Simulation summary

trigonal In4Al2PAs5 (P3m1, no. 156) by PBEsol+D3(BJ) → hole mass (harmonic mean over directions) 0.120 m_e
ZnInGaZrN4 (Pm) by HSE06 → volume 14 Å³ per atom
tetragonal GeO (I4/m, no. 87) by rVV10 → lowest optical phonon at the zone centre (negative if imaginary) 51.21 cm⁻¹
FrLiCdTeSe (C2221) by PET-MAD-S 1.6+D3(BJ) (machine-learned potential) → formation energy -1.1 eV per atom
trigonal PtB (P-3m1, no. 164) by HSE06 (remark: doubtful: it includes the strain energy of another functional's geometry) → formation energy -0.3 eV per atom
rhombohedral RbLaSSe (R3m, no. 160) by PBEsol → elastic constant C13 22.78 GPa, elastic constant C33 56.76 GPa, elastic constant C44 21.13 GPa, Poisson's ratio (Hill average) 0.261, longitudinal speed of sound in a polycrystal 3.856 km/s, transverse speed of sound in a polycrystal 2.194 km/s
Ba2SrB2O6 (R-3m) by r2SCAN (remark: doubtful) → hole mass (harmonic mean over directions) 1.768 m_e
cubic SnNiSb (F-43m, no. 216) by r2SCAN+rVV10 → volume 21 Å³ per atom
rhombohedral KCuCl2 (R-3m, no. 166) by r2SCAN → volume 35 Å³ per atom
orthorhombic ScAl3N4 (Amm2, no. 38), +2% biaxial strain in the (010) plane, other dimensions held by HSE06 → theoretical band gap 4.1 eV
trigonal SrCaPCl (P3m1, no. 156) by MS2 → volume 31 Å³ per atom
TiNbMoAl (P4mm) by MACE-MPA-0 (machine-learned potential) → shear modulus (Hill average) 68.78 GPa, Young's modulus (Hill average) 179.5 GPa, elastic constant C11 268.4 GPa, elastic constant C12 119.6 GPa, elastic constant C13 101.4 GPa, elastic constant C33 212.7 GPa
rhombohedral CdTlF6 (R-3, no. 148) by HSE06 (remark: doubtful: it includes the strain energy of another functional's geometry) → formation energy -1.6 eV per atom
monoclinic ZrNb5 (C2/m, no. 12) by r2SCAN → mean distance from the Zr site to its 14 nearest neighbours 3.091 Å
orthorhombic La2Ag3AuSi4 (C222, no. 21) by r2SCAN → density of states within about 0.2 eV of the Fermi level 0.240 states/eV per atom
MgLaNi2P2 (P-3m1), -1% biaxial strain in the (11-20) plane by HSE06 → density of states within about 0.2 eV of the Fermi level 0.319 states/eV per atom, energy relative to the unstrained cell 2.439 meV/atom, mean in-plane stress, positive in tension -2.520 GPa